RPBE gives germanium grain-boundary diffusion along the CSL Σ5 (210)[001] symmetric tilt boundary in face-centred cubic copper (remark: the same calculation in r2SCAN missed its lab check) a Q along [001] (formation + migration) of 0.82 eV, a Q along [1-20] (formation + migration) of 0.87 eV, a minimum activation energy over directions, referenced to bulk diffusion of -0.69 eV and a minimum Qgb plus segregation energy, relative to lattice diffusion of -1.05 eV.